Relaxed structures from a DFT study of the aqueous equilibrium [WO(C6H4O2)(C6H5O2)(OH)] + C6H6O2 ⇌ [WO(C6H4O2)(C6H5O2)2] + H2O; ligand, in any protonation state: catecholate

They can include metastable forms and fragments. Learned potentials proposed many of the starting structures.

A dissolved species (18 C, 16 H, 8 O and 1 W atoms, singlet), relaxed in B3LYP-D4 in a continuum of water:
43
pbc="F F F"
W -1.223 -0.12 -0.848
O -0.884 2.204 2.494
C -0.75 3.115 1.494
C -0.26 4.39 1.797
C -0.124 5.35 0.791
C -0.48 5.049 -0.529
C -0.977 3.782 -0.841
C -1.111 2.818 0.164
O -1.607 1.589 -0.114
H 0.013 4.613 2.831
H 0.262 6.34 1.044
H -0.374 5.8 -1.315
H -1.27 3.519 -1.859
O -1.697 -1.252 0.586
C -1.365 -2.292 1.382
C -1.744 -3.595 1.04
C -1.414 -4.661 1.88
C -0.71 -4.421 3.065
C -0.329 -3.12 3.41
C -0.649 -2.052 2.571
O -0.303 -0.758 2.844
H -2.297 -3.749 0.111
H -1.709 -5.676 1.608
H -0.451 -5.249 3.728
H 0.223 -2.922 4.333
O 0.002 0.78 -2.104
C 0.983 0.042 -2.679
C 1.977 0.524 -3.523
C 2.908 -0.393 -4.038
C 2.835 -1.752 -3.71
C 1.83 -2.235 -2.857
C 0.909 -1.326 -2.348
O -0.125 -1.618 -1.525
H 2.022 1.587 -3.769
H 3.699 -0.036 -4.702
H 3.569 -2.449 -4.12
H 1.762 -3.293 -2.593
O -2.618 -0.301 -1.849
O 0.74 0.145 0.468
H -1.145 1.335 2.144
H 0.156 -0.695 3.697
H 1.16 1.019 0.426
H 0.565 -0.035 1.417

A dissolved species (18 C, 14 H, 7 O and 1 W atoms, singlet), relaxed in B3LYP-D4 in a continuum of water:
40
pbc="F F F"
W -1.706 1.087 0.159
O 1.015 1.375 -2.468
C 1.702 1.923 -1.433
C 3.092 2.052 -1.548
C 3.846 2.617 -0.518
C 3.219 3.066 0.65
C 1.834 2.949 0.777
C 1.077 2.385 -0.255
O -0.274 2.296 -0.104
H 3.57 1.694 -2.463
H 4.929 2.705 -0.63
H 3.804 3.505 1.461
H 1.313 3.288 1.675
O -2.663 -0.626 -0.003
C -2.625 -1.284 -1.188
C -3.166 -2.54 -1.444
C -3.036 -3.06 -2.742
C -2.38 -2.339 -3.746
C -1.833 -1.071 -3.483
C -1.968 -0.561 -2.198
O -1.505 0.646 -1.768
H -3.674 -3.093 -0.652
H -3.453 -4.045 -2.966
H -2.287 -2.763 -4.748
H -1.318 -0.497 -4.255
O 0.16 -0.42 0.384
C 0.354 -0.788 1.688
C 1.319 -1.671 2.152
C 1.367 -1.94 3.527
C 0.463 -1.333 4.408
C -0.504 -0.441 3.933
C -0.55 -0.168 2.566
O -1.432 0.707 2.019
H 2.015 -2.138 1.451
H 2.119 -2.633 3.909
H 0.512 -1.554 5.476
H -1.214 0.048 4.603
O -3.022 2.185 0.263
H 0.823 -0.745 -0.247
H 0.076 1.181 -2.243

A dissolved species (18 C, 16 H, 8 O and 1 W atoms, singlet), relaxed in B3LYP-D4 in a continuum of water:
43
pbc="F F F"
W -1.116 -1.126 1.827
O -2.621 2.231 1.107
C -1.407 2.667 1.533
C -1.002 3.967 1.21
C 0.237 4.454 1.635
C 1.091 3.644 2.392
C 0.696 2.347 2.727
C -0.544 1.859 2.304
O -0.92 0.596 2.639
H -1.675 4.588 0.613
H 0.535 5.471 1.369
H 2.063 4.018 2.722
H 1.34 1.689 3.313
O -1.257 -2.509 0.499
C -1.029 -2.635 -0.834
C 0.167 -3.189 -1.298
C 0.405 -3.294 -2.671
C -0.558 -2.847 -3.581
C -1.759 -2.297 -3.121
C -2 -2.191 -1.751
O -3.155 -1.662 -1.24
H 0.907 -3.518 -0.566
H 1.345 -3.722 -3.026
H -0.379 -2.923 -4.656
H -2.52 -1.942 -3.822
O -0.371 0.1 -0.09
C 0.992 0.074 -0.238
C 1.708 0.705 -1.244
C 3.104 0.568 -1.25
C 3.749 -0.187 -0.264
C 3.015 -0.819 0.747
C 1.627 -0.685 0.759
O 0.833 -1.253 1.696
H 1.185 1.288 -2.004
H 3.687 1.057 -2.034
H 4.837 -0.287 -0.279
H 3.503 -1.41 1.525
O -1.416 -2.062 3.237
O -2.843 -0.49 1.229
H -2.734 1.256 1.22
H -3.738 -1.349 -1.951
H -0.849 0.648 -0.733
H -3.131 -0.829 0.351

A dissolved species (18 C, 14 H, 7 O and 1 W atoms, singlet), relaxed in B3LYP-D4 in a continuum of water:
40
pbc="F F F"
W -1.276 0.21 -0.445
O -0.132 -1.193 -1.201
C 0.49 -0.959 -2.379
C 1.404 -1.798 -3.008
C 1.93 -1.381 -4.239
C 1.551 -0.157 -4.81
C 0.634 0.689 -4.172
C 0.112 0.271 -2.951
O -0.772 0.945 -2.185
H 1.69 -2.747 -2.551
H 2.649 -2.019 -4.757
H 1.979 0.146 -5.769
H 0.333 1.645 -4.605
O 1.291 -0.775 2.148
C 0.539 -1.9 2.225
C 1.065 -3.016 2.889
C 0.321 -4.191 3.003
C -0.964 -4.276 2.451
C -1.502 -3.175 1.787
C -0.76 -1.992 1.678
O -1.299 -0.919 1.055
H 2.069 -2.942 3.312
H 0.75 -5.048 3.527
H -1.545 -5.197 2.537
H -2.501 -3.203 1.346
O 0.328 1.122 0.345
C 0.177 2.372 0.833
C 1.178 3.165 1.386
C 0.827 4.447 1.835
C -0.491 4.914 1.731
C -1.498 4.113 1.174
C -1.147 2.841 0.733
O -1.986 1.93 0.188
H 2.201 2.791 1.459
H 1.596 5.089 2.27
H -0.739 5.917 2.086
H -2.529 4.462 1.089
O -3.027 -0.176 -1.005
H 0.906 -0.098 1.55
H -3.852 0.089 -0.561

A dissolved species with 12 outer waters (18 C, 38 H, 19 O and 1 W atoms, singlet), relaxed in B3LYP-D4 in a continuum of water:
76
pbc="F F F"
W -0.132 1.53 0.647
O 2.329 1.828 -2.257
C 3.225 1.713 -1.225
C 4.548 1.374 -1.517
C 5.489 1.255 -0.491
C 5.111 1.473 0.838
C 3.792 1.823 1.137
C 2.852 1.953 0.11
O 1.579 2.326 0.412
H 4.823 1.197 -2.559
H 6.519 0.985 -0.734
H 5.84 1.372 1.645
H 3.467 2 2.164
O -1.611 0.253 0.303
C -1.804 -0.194 -0.962
C -2.738 -1.148 -1.356
C -2.799 -1.486 -2.719
C -1.949 -0.876 -3.651
C -1.017 0.093 -3.249
C -0.957 0.419 -1.899
O -0.126 1.337 -1.34
H -3.396 -1.613 -0.621
H -3.523 -2.233 -3.052
H -2.013 -1.152 -4.706
H -0.355 0.584 -3.964
O 1.142 -0.385 0.557
C 1.327 -0.953 1.773
C 2.059 -2.108 2.04
C 2.125 -2.564 3.365
C 1.481 -1.873 4.399
C 0.758 -0.705 4.13
C 0.692 -0.254 2.814
O 0.033 0.875 2.445
H 2.563 -2.637 1.231
H 2.692 -3.471 3.587
H 1.544 -2.243 5.425
H 0.253 -0.147 4.92
O -1.041 2.947 0.993
H 1.458 -0.966 -0.293
H 1.392 1.715 -1.949
O -1.989 3.611 -2.695
H -1.248 4.115 -2.273
H -2.415 4.245 -3.291
O -5.428 -1.71 4.667
H -5.342 -1.931 3.706
H -5.66 -2.548 5.096
O -4.97 -2.147 1.987
H -5.128 -3.054 1.685
H -3.983 -2.041 1.984
O 1.82 -1.808 -1.328
H 1.051 -2.413 -1.466
H 1.997 -1.364 -2.199
O 2.19 4.439 -3.246
H 3.015 4.894 -3.017
H 2.33 3.507 -2.972
O -2.643 -1.149 4.856
H -3.606 -1.331 4.895
H -2.415 -1.333 3.918
O 0.098 4.95 -1.534
H -0.061 5.904 -1.484
H 0.873 4.849 -2.14
O 2.424 -0.58 -3.672
H 1.682 -0.633 -4.294
H 2.409 0.343 -3.342
O -0.706 -3.782 1.305
H 0.16 -3.567 1.688
H -0.579 -3.684 0.334
O -2.291 -1.722 2.149
H -2.042 -0.974 1.568
H -1.719 -2.474 1.853
O -0.37 -3.435 -1.45
H -0.316 -4.244 -1.983
H -1.13 -2.941 -1.806
O -3.837 2.594 -0.905
H -3.18 2.959 -1.544
H -4.622 2.411 -1.44

A dissolved species with 12 outer waters (18 C, 38 H, 19 O and 1 W atoms, singlet), relaxed in B3LYP-D4 in a continuum of water:
76
pbc="F F F"
W -1.121 -1.75 0.804
O 0.685 1.45 -1.326
C 1.168 1.475 -0.054
C 2.345 2.193 0.191
C 2.906 2.227 1.469
C 2.29 1.543 2.522
C 1.118 0.824 2.288
C 0.556 0.782 1.007
O -0.594 0.084 0.801
H 2.811 2.721 -0.644
H 3.825 2.792 1.639
H 2.721 1.565 3.526
H 0.618 0.281 3.09
O -1.12 -3.669 0.29
C -0.997 -3.974 -1.022
C -0.844 -5.25 -1.558
C -0.734 -5.372 -2.953
C -0.775 -4.245 -3.782
C -0.927 -2.958 -3.24
C -1.034 -2.844 -1.86
O -1.163 -1.683 -1.166
H -0.811 -6.122 -0.903
H -0.613 -6.364 -3.393
H -0.686 -4.362 -4.864
H -0.949 -2.068 -3.871
O 1.151 -2.046 0.5
C 1.765 -2.532 1.611
C 3.11 -2.87 1.722
C 3.578 -3.339 2.957
C 2.718 -3.459 4.057
C 1.367 -3.114 3.944
C 0.901 -2.652 2.714
O -0.384 -2.269 2.5
H 3.774 -2.768 0.862
H 4.631 -3.612 3.059
H 3.103 -3.823 5.012
H 0.679 -3.196 4.787
O -2.771 -1.568 1.282
H 1.634 -2.229 -0.422
H -0.277 1.178 -1.429
O -3.9 0.932 2.037
H -3.579 0.031 1.834
H -3.696 1.448 1.223
O -3.06 2.409 -0.154
H -3.671 3.067 -0.518
H -2.32 2.927 0.257
O -1.034 3.675 1.152
H -0.131 3.695 0.801
H -1.233 4.588 1.485
O 2.251 -2.498 -1.687
H 2.19 -1.666 -2.248
H 1.707 -3.159 -2.144
O -1.843 6.017 2.269
H -2.234 5.596 3.077
H -1.135 6.591 2.598
O -1.892 2.251 3.421
H -1.444 2.656 2.647
H -2.62 1.723 3.015
O 0.576 -0.234 -5.334
H -0.023 0.521 -5.09
H 1.063 0.074 -6.113
O -1 1.827 -4.483
H -0.315 2.46 -4.17
H -1.374 1.467 -3.647
O 2.124 -0.24 -3.05
H 1.629 0.374 -2.467
H 1.598 -0.273 -3.886
O -1.782 0.872 -1.999
H -2.346 1.357 -1.348
H -1.802 -0.078 -1.765
O -2.955 4.591 4.329
H -2.588 3.701 4.081
H -2.61 4.772 5.216
O 0.973 3.427 -3.268
H 0.99 2.789 -2.522
H 1.839 3.334 -3.694
